DFT results

BaThAt6 [P-31c, #163] was studied in r²SCAN, where its density ρ equals 5.87 g/cc and its energy above the convex hull of competing phases equals 7 meV/atom.
Cs2AuTaSe4 [Fddd, #70] was studied in PBE, where its density ρ equals 5.44 g/cc, its energy above the convex hull of competing phases equals -28 meV/atom and its cohesive energy per atom equals 3.84 eV atom⁻¹.